Relaxed structures from a DFT study of the aqueous cleavage of the Hf-N bond of Hf(OH)3-NHHf(OH)3 (a cluster model of the oxidised surface of a nitride of Hf) by water; 3 further explicit waters, hydrolysis

They can include metastable forms and fragments. Learned potentials proposed many of the starting structures.

The products' complex (15 H, 2 Hf, 1 N and 10 O atoms, singlet), relaxed in B3LYP-D4 in a continuum of water:
28
pbc="F F F"
O -3.046 1.578 0.949
Hf -2.056 0.219 -0.2
O -1.443 -1.048 1.228
O -0.745 -0.549 -1.646
N -2.406 1.859 -1.941
Hf 2.589 -1.03 0.832
O 1.12 -1.762 2.03
O -0.257 1.602 0.2
O 2.19 0.736 -0.146
O -3.684 -0.797 -0.865
O 3.909 -2.365 0.082
O 1.305 -1.799 -0.846
O 3.732 -0.274 2.232
H -3.187 2.524 0.821
H -0.543 -1.295 1.537
H -0.537 -0.125 -2.49
H -1.724 2.621 -1.897
H 1.229 -1.712 2.991
H 0.69 1.274 0.068
H -2.343 1.471 -2.887
H 2.791 1.479 0.012
H 0.462 -1.293 -1.178
H -3.33 2.293 -1.869
H 4.752 -2.514 0.533
H -4.59 -0.567 -0.621
H 1.097 -2.745 -0.863
H 4.295 0.116 2.905
H -0.27 2.104 1.028

The reactants' complex (15 H, 2 Hf, 1 N and 10 O atoms, singlet), relaxed in B3LYP-D4 in a continuum of water:
28
pbc="F F F"
O -0.181 -3.699 0.689
Hf -0.693 -1.785 0.2
O 0.385 -1.688 -1.544
O -2.072 -1.522 2.072
N -0.976 0.486 -0.106
Hf 0.434 2.222 -0.564
O -0.802 3.1 -1.89
O 1.083 0.7 -2.135
O -0.189 3.347 0.986
O 0.689 -1.08 1.627
O 2.176 3.154 -1.062
O 1.774 1.056 0.849
O -2.489 -2.257 -0.62
H 0.604 -3.954 1.192
H 0.87 -0.282 -1.969
H -1.65 -1.528 2.946
H -1.686 0.55 -0.845
H -0.869 2.944 -2.841
H 1.999 0.753 -2.446
H -2.877 -2.059 2.15
H 1.41 0.16 1.212
H 0.22 3.415 1.859
H -1.472 0.803 0.734
H 3.057 2.76 -1.102
H -3.358 -2.367 -0.215
H 2.694 0.913 0.58
H 1.146 -1.684 2.228
H 0.772 -2.456 -1.985
